Computed values

r2SCAN predicts that B2 FeCo (Pm-3m) has a magnetic moment per atom of 2.41 μB/atom. Experiment gives it a saturation moment per atom of 2.5 μB (0 K). r2SCAN predicts that manganese diselenide (Fd-3m, #227) has an electronic density of states near the Fermi level (within about 0.4 eV) of 0.239 states/eV per atom, a spin polarization near EF of 71.83 % and a maximum atom-resolved spin moment of 3.289 μB. Experiment gives MnSe2 (pyrite, Pa-3) an ordered moment of 5 μB (for Mn). GFN1-xTB (tight binding) gives In2AsP (P-4m2) (+2.4% biaxial strain in the (001) plane) a strain energy per atom of 5.751 meV/atom and a mean biaxial stress (tension positive) of 1.400 GPa. PBE+U gives Sr11Eu3Sn3As12 (R3, #146) a magnetic moment per atom of 0.72 μB/atom.